Simulation summary

1. tetragonal HfSiO₄ (I4₁/amd), nearest-neighbor Si_Hf–Si_Hf pair, charge -1, spin 1/2, about C1 symmetry, nucleus: O with 2 Si at 1.66 to 1.68 Å and 1 Hf at 2.51 Å, 2.9 Å from the atom with the most spin: HSE06 (remark: this charge is never the stable one) ¹⁷O Fermi contact term -44.6 MHz, ¹⁷O anisotropic hfi parameter (A∥ − a)/2 -5.16 MHz, eQV_zz/h at the ¹⁷O nucleus -4.64 MHz, quadrupole asymmetry parameter 0.75, spin density integrated over the atom's Voronoi cell 0.050 electrons, PAW-sphere s spin population of the atom 0.005 electrons
2. baddeleyite-type HfO₂, nearest-neighbor Sc_Hf–Si_Hf pair, charge 0, spin 1/2, about C1 symmetry, nucleus: O with 1 Si at 1.73 Å and 1 Hf at 2.21 Å, with the most spin: HSE06 (remark: a lower, rearranged state exists) ¹⁷O Fermi contact term -68.5 MHz, ¹⁷O anisotropic hfi parameter (A∥ − a)/2 -84.7 MHz, eQV_zz/h at the ¹⁷O nucleus 8.43 MHz, quadrupole asymmetry parameter 0.67, spin density integrated over the atom's Voronoi cell 0.518 electrons, PAW-sphere s spin population of the atom 0.012 electrons
3. α-Al₂O₃ (R3̄c), point defect Au_Al, charge -1, spin 1/2, about C1 symmetry, nucleus: O with 3 Al at 1.82 to 1.96 Å and 1 Au at 2.26 Å, 2.26 Å from the atom with the most spin: r2SCAN on HSE06 geometries (remark: in a test radical the isotropic part was over 25% off the all-electron value) ¹⁷O Fermi contact term -58.7 MHz, ¹⁷O anisotropic hfi parameter (A∥ − a)/2 -18.8 MHz
4. monoclinic ZrO₂ (P2₁/c), nearest-neighbor F_O–Y_Zr pair, charge -1, spin 1/2, on the O site with 3 Zr at a mean 2.09 Å, about C1 symmetry, nucleus: O with 4 Zr at 2.14 to 2.30 Å, 2.14 Å from the atom with the most spin: PBEsol on HSE06 geometries ¹⁷O Fermi contact term 1.39 MHz, ¹⁷O anisotropic hfi parameter (A∥ − a)/2 -5.51 MHz, eQV_zz/h at the ¹⁷O nucleus 0.32 MHz, spin density integrated over the atom's Voronoi cell 0.066 electrons
5. rock-salt MgO, nearest-neighbor F_O–V_Mg pair, charge +1, spin 1, about Cs symmetry, nucleus: O with 5 Mg at 2.12 to 2.23 Å, with the most spin: r2SCAN on HSE06 geometries (remark: HSE06, which gave the structure, may spread the hole too far; in a test radical the isotropic part was over 25% off the all-electron value) ¹⁷O Fermi contact term -38.1 MHz, ¹⁷O anisotropic hfi parameter (A∥ − a)/2 -44.9 MHz
6. β-Ga₂O₃ (C2/m), nearest-neighbor Al_Ga–Ca_Ga pair, charge 0, spin 1/2, on the Ga site with 6 O at a mean 2.00 Å and the Ga site with 6 O at a mean 2.00 Å, about C1 symmetry, nucleus: O with 1 Ga at 1.92 Å, 1 Al at 1.96 Å and 1 Ca at 2.32 Å, with the most spin: r2SCAN on HSE06 geometries (remark: in a test radical the isotropic part was over 25% off the all-electron value) ¹⁷O Fermi contact term -86.6 MHz, ¹⁷O anisotropic hfi parameter (A∥ − a)/2 -105 MHz
7. α-quartz GeO₂ (P3₁21), nearest-neighbor N_O–Hᵢ pair, charge +1, spin 1/2, about C1 symmetry, nucleus: O with 2 Ge at 1.73 to 1.75 Å, 2.73 Å from the atom with the most spin: HSE06 ¹⁷O Fermi contact term -8.04 MHz, ¹⁷O anisotropic hfi parameter (A∥ − a)/2 -5.21 MHz, eQV_zz/h at the ¹⁷O nucleus -7.44 MHz, quadrupole asymmetry parameter 0.59, spin density integrated over the atom's Voronoi cell 0.027 electrons, PAW-sphere s spin population of the atom 0.001 electrons
8. cubic Y₂O₃ (Ia3̄), nearest-neighbor Hf_Y–Zr_Y pair, charge +1, spin 1/2, on the Y site with 6 O at a mean 2.28 Å and the Y site with 6 O at a mean 2.28 Å, about C1 symmetry, nucleus: O with 1 Zr at 2.13 Å and 3 Y at 2.26 to 2.33 Å, 2.13 Å from the atom with the most spin: PBEsol on HSE06 geometries ¹⁷O Fermi contact term -8.10 MHz, ¹⁷O anisotropic hfi parameter (A∥ − a)/2 -4.54 MHz, eQV_zz/h at the ¹⁷O nucleus -1.28 MHz, spin density integrated over the atom's Voronoi cell 0.074 electrons